Computed values

At the rev-vdW-DF2 level, the splitting of surface-bound CoH(PF₃)₄ into surface-bound Co(PF₃)₄ and H on the Co/Si-terminated (100) face of CoSi already carrying 14.1 adsorbed silicon atoms per square nanometer (1.56 nm² cell) (remark: the surface itself rearranges) shows a dTS(Co-H), breaking bond of 1.83 Å, a TS imaginary mode frequency with a frozen slab (absolute value) of 217 cm⁻¹, a total net Bader charge of the adsorbed species in the TS geometry of -0.60 e and a ZPE difference between transition state and initial state of -0.12 eV. According to DFT-HSE06, an O vacancy with added 2 H near the interface of SiO2 on Si(001) (model 3) (0.4 Å into the amorphous SiO2 from interface 1) (remark: one site in one model; one charge is only metastable; this method missed its lab check) has a defect level (+2/0) above EV of silicon of -0.53 eV. According to r2SCAN on HSE06 geometries, a defect pair of Ga at the In position and Mo at the In position (Ga(In)–Mo(In)) in c-In₂O₃ (charge +2, spin 1/2, on the In site with 6 O at a mean 2.19 Å and the In site with 6 O at a mean 2.19 Å, about C1 symmetry, nucleus: O with 1 Mo at 1.95 Å and 3 In at 2.29 to 2.32 Å, 1.95 Å from the atom with the most spin) has a ¹⁷O quadrupolar coupling constant CQ of 2.37 MHz and a Voronoi atomic spin population ρ of 0.051 electrons. According to RPBE on rescaled rev-vdW-DF2 geometries, outward diffusion of P at the Co/Si-terminated CoSi2(110) surface (1.2 P atoms/nm², from its most stable site 2.15 to 4.3 Å deep to that up to 2.15 Å deep) (remark: not checked against measurements; the saddle leads to a state with a displaced host atom; not the effective barrier, as the route passes a lower minimum that would trap the atom) has an energy of the saddle point relative to the starting site, without zero-point energy of 0.18 eV.